crystal & space group & method & CIELAB lightness L* & a* coordinate in CIELAB color space & CIELAB b* & chroma in the CIE L*a*b* colour space \\
\hline
Lu2Rh3Cd & P-3m1, no. 164 & r2SCAN & 77 & 0.00 & 10 & 10 \\
La2Zn3Ga5 & Ibam, no. 72 & r2SCAN & 81 & 0.00 & 0.00 & 1 \\
SrCu2In3 & P6/mmm, no. 191 & r2SCAN & 84 & 0.00 & 4 & 4 \\
BaRh2Sn & P63/mmc, no. 194 & r2SCAN & 74 & 2 & 1 & 2 \\
SrPd2Bi3 & C2/m, no. 12 & r²SCAN+rVV10 & 81 & -1 & 7 & 7 \\
Y5ZnTe4 & I4/m, no. 87 & r²SCAN+rVV10 & 64 & 0.00 & 9 & 9 \\
La4GeSe3 & I4/mmm, no. 139 & r²SCAN+rVV10 & 60 & 0.00 & 1 & 2 \\
Ti3Ru2Rh & P4/mmm, no. 123 & r2SCAN & 79 & 2 & -4 & 4 \\
TiTa2Pd & P4mm, no. 99 & r2SCAN & 82 & -1 & 7 & 7 \\
Mg6IrPt5 & Cmmm, no. 65 & r2SCAN & 84 & 2 & 4 & 4 \\
ordered ZnIn0.5Ga2.5 & Immm, no. 71 & r2SCAN & 94 & 0.00 & -1 & 1 \\
Ca2RuIrSi2 & P-4m2, no. 115 & r2SCAN & 73 & 3 & 7 & 8 \\
tetragonal palladium(II) oxide & - & r2SCAN & 69 & -3 & -3 & 4 \\
LiRhIn2 & Fm-3m, no. 225 & r2SCAN & 70 & 3 & -4 & 5 \\
Y4Mg3Al & R-3m, no. 166 & r2SCAN & 78 & 0.00 & -2 & 2 \\
Y2PtGe2 & P4/mbm, no. 127 & r2SCAN & 75 & 0.00 & 0.00 & 0.00 \\